DFT results

V5Mn7Fe4 (space group P-43m, #215) | r2SCAN | magnetic moment per atom: 1.39 μB per atom
NO2F (space group Fmm2, #42) | r²SCAN+rVV10 | magnetic moment per atom: 0.00 μB per atom
Ti4Ta3N8 (space group P-1, #2) | r2SCAN | magnetic moment per atom: 0.00 μB per atom
KLaSe2 (space group R-3m, #166) | r²SCAN+rVV10 | magnetic moment per atom: 0.00 μB per atom
MgGa2GeN4 (space group Cmc21, #36) | r2SCAN | magnetic moment per atom: 0.00 μB per atom
SrO2 (space group C2/c, #15) | rev-vdW-DF2 | magnetic moment per atom: 0.00 μB per atom
CsAl5S8 (space group I-4m2) | r2SCAN | magnetic moment per atom: 0.00 μB per atom
HfZrRh2Sb2 (space group P-4m2) | r2SCAN | magnetic moment per atom: 0.00 μB per atom
NaLiMo2O2Br2F8 (space group P-1) | rev-vdW-DF2 | magnetic moment per atom: 0.00 μB per atom
CsAgTe (space group P63/mmc, #194) | r²SCAN+rVV10 | magnetic moment per atom: 0.00 μB per atom
Cs3TaTe4 (space group Pnma, #62) | r²SCAN+rVV10 | magnetic moment per atom: 0.00 μB per atom
ScTi2W3C6 (space group R3m, #160) | r2SCAN | magnetic moment per atom: 0.00 μB per atom
Ba2C6F3 (space group P-3m1, #164) | r2SCAN | magnetic moment per atom: 0.00 μB per atom
Ba3Sr2Co2N4 (space group P21/c) | r2SCAN | magnetic moment per atom: 0.36 μB per atom
Cs8HgIn10 (space group P4/nnc) | r2SCAN | magnetic moment per atom: 0.00 μB per atom
ZrOS (space group R-3m, #166) | HSE06 | magnetic moment per atom: 0.00 μB per atom
ZnBeS2 (space group I-42d, #122) | r²SCAN+rVV10 | magnetic moment per atom: 0.00 μB per atom
PrAc2RhO7 (space group Cmcm) | r2SCAN (remark: 4f moments left out; the magnetic order is undecided) | magnetic moment per atom: 0.18 μB per atom
CdInGeAsSeBr2 (space group P3m1, #156) | r²SCANh | magnetic moment per atom: 0.00 μB per atom
VWRu4CuGe (space group P4/mmm, #123) | r2SCAN | magnetic moment per atom: 0.00 μB per atom
K3As4OBr2Cl4F7 (space group P1) | HSEsol | magnetic moment per atom: 0.00 μB per atom
Cu4AlSi (space group C2/m, #12) | r2SCAN | magnetic moment per atom: 0.00 μB per atom
Ca2Lu3N4 (space group P-3m1, #164) | r2SCAN | magnetic moment per atom: 0.00 μB per atom
HgTe (space group Pnnm, #58) | r²SCAN+rVV10 | magnetic moment per atom: 0.00 μB per atom